SrAg6In4 [P3], Tl substituting for In (11-fold site), 1 in 12; DFT-PBEsol; density of states within about 0.4 eV of the Fermi level 0.389 states/eV per atom